DFT results

At the rev-vdW-DF2 level, Al_Ni at the coincidence interface of Pnma NiSi(010) with a graphene bilayer (1 solute atom/1.13 nm², supercell matching 4:21 surface cells, rotation θ = 12.6°, ε(graphene) = 2.4%, 1%) (remark: the same calculation in r2SCAN missed its lab check; an idealized interface, with no sites tried inside the graphene) shows a Rice-Wang change in the work of separation per solute atom (negative if embrittling) (solute on the graphene fracture surface) of 2.40 eV.

At the ωB97X-D3(BJ) level, the gas-phase protonolysis Al(CH3CH(CH3)O)(CH3)F + HF → Al(CH3CH(CH3)O)F2 + CH4 shows a Al-F distance (new bond in the first product) of 1.64 Å, a Al-F Mayer bond order (new bond in the first product) of 1.13, a Hirshfeld charge on the Al in the first product of 0.77 e, a H-C distance (new bond in the second product) of 1.10 Å and a H-C Mayer bond order (new bond in the second product) of 1.00.

At the HSE06 level, arsenic replacing aluminum (AsAl) in sapphire (Al2O3) (spin state with total moment 1 μB for defect charge +1 and 0 μB for defect charge 0) (remark: one charge is never the lowest (negative U)) shows a transition level above valence band (+1/0) of 3.44 eV and a transition level below conduction band (+1/0) of 4.67 eV.

At the HISS level, phosphorus replacing oxygen (PO) in β-Ga2O3 (3-coordinate O site, mean O–Ga bond length 1.91 Å, spin-only moments 0 μB (charge +3) and 1 μB (charge +2), charge +3 in a higher-lying local minimum) (remark: it has rearranged away from the named sites; one charge is never the lowest (negative U); such values missed their lab check) shows a vertical photoionization energy (electron release from charge +2) of 4.61 eV.